clean α-quartz SiO2(0001) with siloxane-bridge termination, etch step (*O)3SiF + HF(g) + H2O(g) → (*O)2SiF2 + *OH + H2O(g) (HF breaking the Si-O back bond, with H2O as the proton's relay; once the site has reacted with 1 HF), 1.44 nm² cell | r²SCAN+rVV10 | ZPE correction to the activation energy from the adsorbed state 0.01 eV | ΔZPE (separated reactants → TS) 0.18 eV | zero-point vibrational energy (ZPVE) correction to the coadsorption energy of the two unreacted molecules 0.17 eV | ZPE correction to the reaction energy (separated reactants → separated products) 0.08 eV
CuAu-I ordered InGaAs2 (P-4m2), Be on Ga's site next to Si on In's site, In and Ga in alternate (001) planes (the real alloy is mostly random), charge 0, C1 symmetry | r²SCAN | average Be–As bond length (3 bonds of the defect Be, 64-site supercell, single k-point) 2.322 angstrom | average Si–As bond length (4 bonds of the defect Si, 64-site supercell, single k-point) 2.424 angstrom | net integrated spin magnetization 0 μ_B
In-Ga-Zn oxide (amorphous, 3:2:1 metal atomic ratio), O atom (bonded to 1 In and 2 Ga at 1.85 to 2.31 Å), defect-free, quenched sample 5 | r²SCAN (remark: such values missed their lab check; a learned potential made the glass; the sign means little, as η is near 1) | C_Q (e²qQ/h) of ¹⁷O -3.88 MHz | ηQ 0.99
GaF3(01-12) plus one GaF3 unit, reaction Ga(OCH3)* + F* + Si(CH3)3(OCH3)(g) → Ga(OCH3)2* + SiF(CH3)3(g) at the added Ga atom (originally bonded to 6 F), 2.01 nm² cell | HSE06-D3(BJ)//r²SCAN+rVV10 (remark: not checked against measurements; a state may be metastable) | ligand-uptake reaction energy -0.73 eV
one vanadium atom on free-standing monolayer 1H-MoSe2 with oxygen in place of one selenium of the upper face | rev-vdW-DF2 on r²SCAN+rVV10 geometries (remark: not checked against measurements; assumes that the spin changes freely; a lower state that displaces an atom of the sheet isn't counted) | through-sheet diffusion barrier from the deepest site 1.75 eV
Si dangling bond with two Si and one O back bonds near the Si(001)/HfSiO4 interface, 0.7 Å into the Si from interface 1, the upper (001) face of Si against HfSiO4, total charge 0, reaction: Si-H → bare Si + H in a nearby bond | HSE (remark: one path at one site in one model; this method missed its lab check) | forward barrier height 2.89 eV | backward barrier 0.84 eV | energy of the final state relative to the initial state 2.05 eV
substitutional phosphorus impurity at the Σ5 (310)[001] symmetric tilt grain boundary in face-centered cubic copper, one P atom per 0.20 nm² of boundary, pulled along its normal at 0 K with the lateral lattice held, 40-site bicrystal 3.6 Å across at its narrowest with boundaries 12 Å apart, strain counted from the clean bicrystal's length | r²SCAN (remark: not fully relaxed) | largest inscribed sphere radius at 21% strain, with atoms treated as points 3.1 angstrom | maximum sideways shift between adjacent atoms at a strain of 21% 2.1 angstrom
Ti–O bond cleavage in Ti(OH)3-OTi(OH)3 (a cluster model of TiO2) by HF in aqueous solution, 3 further explicit waters, etchant at 1 mol/L, a path on which the metal first binds the new group | r²SCAN-D4/SMD//B3LYP-D4 (remark: this method missed its lab check; the metal has fewer neighbors than in many solids, so may react far more easily than its film; the metal may hold too few waters; ωB97M-V's barriers on metals are below measured ones; forms with a further bridge, which can be much lower, were left out) | overall free-energy barrier ΔG‡ (25 °C, largest climb from the reactants or any earlier minimum) 54.6 kJ mol⁻¹ | log10 of the Eyring rate constant per bond (s⁻¹) at 25 °C and 1 M etchant 3.2
baddeleyite-type HfO2, Sn-Lu pair (Sn(Hf)–Lu(Hf)), charge 0, spin 1/2, about C1 symmetry, nucleus: O with 3 Hf at 2.15 to 2.21 Å and 1 O at 2.24 Å, with the most spin | HSE | ¹⁷O hyperfine coupling (Axx + Ayy + Azz)/3 -57.4 MHz | anisotropic ¹⁷O hyperfine coupling constant b (A∥ = a + 2b) -91.8 MHz | ¹⁷O NQCC -9.46 MHz | quadrupolar asymmetry parameter ηQ 0.13 | net spin within the atom's Voronoi cell 0.572 electrons | atomic s spin population ρs (PAW sphere) 0.011 electrons
amorphous InGaZnO4 generated with a cooling rate of 3 K/ps, Zn atom (neighbours O at 1.96, 2.02 and 2.03 Å; H at 1.61 Å; nearest metal Zn at 2.65 Å; 1.61 Å from the defect) at an O vacancy with one H 2.1 Å away (charge -1; as H on metal; the missing O was bonded to 2 In, 1 Ga and 1 Zn; the metals nearest to the vacant site are In at 1.3 Å, In at 2.1 Å, Ga at 2.3 Å, Zn at 2.7 Å and Ga at 3.4 Å) | HSE06 ΔSCF on r²SCAN geometries (remark: not checked against measurements; a learned potential made the glass; metals trap two of the electrons, and in HSE06 such forms are almost never as stable as charge +1; without the cell's charged background, about 0.2 eV higher per unit of positive charge) | ΔEB(Zn 2p) with respect to the pristine-film Zn average 0.24 eV
amorphous In-Ga mixed oxide with a molar In-to-Ga ratio of 1:5, Ga atom (neighbours O at 1.86, 1.91, 2.06 and 2.12 Å; H at 1.58 Å; nearest metal Ga at 3.17 Å; 1.58 Å from the defect) at an O vacancy holding one H (charge -1; as H on metal; the missing O was bonded to 3 Ga; nearest metals Ga at 1.6 Å, Ga at 1.8 Å, Ga at 2.5 Å, Ga at 3.4 Å and Ga at 3.6 Å) | HSE06 on r²SCAN geometries (remark: such values missed their lab check; a learned potential made the glass; metals trap two of the electrons, and in HSE06 such forms are almost never as stable as charge +1) | quadrupole interaction constant C_Q of the ⁷¹Ga nucleus -17.9 MHz | ηQ 0.77
clean GaN(10-10), F atom (in C5HF6O2; bonded to C; F-C 1.31 Å; one of 2 alike) of reacted hexafluoroacetylacetone (enol) (split into C5HF6O2 (on Ga and N) and H (on N)), coverage 1.01 per nm² | r²SCAN on r²SCAN+rVV10 geometries (remark: other products may be lower) | ground-state partial charge on F from Bader analysis -0.65 e | final-state partial charge on F from Bader analysis, including the charge of the core hole 0.07 e | change in adsorbate Bader electron population from the ground state to the core-hole state (overestimates electron transfer) 0.18 | full span of initial-state F 1s XPS shifts within the set of like atoms (highest − lowest) 0.16 eV